We ran r²SCAN+rVV10 on Mn₂SbI [P4mm] and found that its volumetric mass density is 5.08 g/cm^3 and its crystal binding energy relative to isolated atoms is 2.98 eV per atom.
When Sc₂TiTaN₅ [Cm] is calculated with PBEsol, the volumetric mass density is 6.24 g/cm^3.
We ran LDA on Ba2Hg3O4I2 [C2/m] and found that its volumetric mass density is 7.31 g/cm^3.
We ran r2SCAN on NaBS₂O₈ [I-4] and found that its volumetric mass density is 2.73 g/cm^3, its E_hull (compound itself excluded from the hull) is 35 meV/atom and its crystal binding energy relative to isolated atoms is 4.72 eV per atom.
We ran PBE on antifluorite Rb₂O [Fm-3m] and found that its volumetric mass density is 3.83 g/cm^3 and its crystal binding energy relative to isolated atoms is 2.45 eV per atom. As measured, it has a density of 4.05 g/cm³ (fluorite, X-ray) and a cohesive energy of 2.57 eV per atom.
We ran rev-vdW-DF2 on AcHBr₂ [P6₃/mmc] and found that its volumetric mass density is 5.83 g/cm^3 and its E_hull (compound itself excluded from the hull) is -13 meV/atom.
We ran r²SCAN+rVV10 on CuInSiTe4 [I-4] and found that its volumetric mass density is 5.51 g/cm^3, its E_hull (compound itself excluded from the hull) is 18 meV/atom and its crystal binding energy relative to isolated atoms is 3.31 eV per atom.
We ran r²SCAN+U on V₃O₄F₂ [Pmn2₁] and found that its volumetric mass density is 4.46 g/cm^3 and its E_hull (compound itself excluded from the hull) is 15 meV/atom.
When Mg₈Ti₃SiO₁₆ [P-4m2] is calculated with r2SCAN, the volumetric mass density is 3.61 g/cm^3, the E_hull (compound itself excluded from the hull) is 18 meV/atom and the crystal binding energy relative to isolated atoms is 5.91 eV per atom.
We ran r2SCAN on Na₅Au(CO₃)₃ [P-1] and found that its volumetric mass density is 3.48 g/cm^3 and its crystal binding energy relative to isolated atoms is 4.82 eV per atom.
When FeSeI [I212121] is calculated with r²SCAN+rVV10, the volumetric mass density is 4.74 g/cm^3, the E_hull (compound itself excluded from the hull) is 93 meV/atom and the crystal binding energy relative to isolated atoms is 3.28 eV per atom.
We ran r2SCAN on LuCl2 [P42/mnm] and found that its volumetric mass density is 5.34 g/cm^3, its E_hull (compound itself excluded from the hull) is 246 meV/atom, its crystal binding energy relative to isolated atoms is 4.34 eV per atom and its D(EF) is 0.49 per eV per atom.